Compound	Case	Functional	Remark	Result
t-ZrO2 (100) slab in vacuum (P42/nmc, 8 cation layers)	indexing cell 3.6 Å × 3.6 Å × 5.2 Å, HF uptake of 3 per 37 Å² per side	r2SCAN+rVV10	not checked against measurements; it may have no barrier to the lower form; sensitive to the arrangement of H; only metastable	mean cation Bader charge in cation layer 1 (counted from the face with the higher vacuum level) 2.71 e; mean cation Bader charge in cation layer 2 (counted from the face with the higher vacuum level) 2.71 e; mean cation Bader charge in cation layer 3 (counted from the face with the higher vacuum level) 2.69 e; mean cation Bader charge in cation layer 4 (counted from the face with the higher vacuum level) 2.69 e; mean cation Bader charge in cation layer 5 (counted from the face with the higher vacuum level) 2.68 e; mean cation Bader charge in cation layer 6 (counted from the face with the higher vacuum level) 2.68 e
a free-standing (101) film of 5 cation layers cut from tetragonal (P42/nmc) Hf0.5Zr0.5O2	indexed on a 3.6 × 3.6 × 5.2 Å cell, Hf and Zr in alternate planes, with 5 H2O taken up on each face per 45 Å² cell	r2SCAN+rVV10	not checked against measurements; some molecules are loosely bound and turn easily; sensitive to the arrangement of H	mean cation Bader charge in cation layer 1 (counted from the face with the higher vacuum level) 2.67 e; mean cation Bader charge in cation layer 2 (counted from the face with the higher vacuum level) 2.68 e; mean cation Bader charge in cation layer 3 (counted from the face with the higher vacuum level) 2.68 e; mean cation Bader charge in cation layer 4 (counted from the face with the higher vacuum level) 2.68 e; mean cation Bader charge in cation layer 5 (counted from the face with the higher vacuum level) 2.68 e
t-HfO2 (101) slab in vacuum (P42/nmc, 5 cation layers)	indexing cell 3.6 Å × 3.6 Å × 5.2 Å, O-to-NH substitution density of 2 per 45 Å² per side	r2SCAN+rVV10	not checked against measurements; it may have no barrier to the lower form; only metastable	mean cation Bader charge in cation layer 1 (counted from the surface, mean of both faces) 2.62 e; mean cation Bader charge in cation layer 2 (counted from the surface, mean of both faces) 2.68 e; mean cation Bader charge in cation layer 3 (counted from the surface, mean of both faces) 2.68 e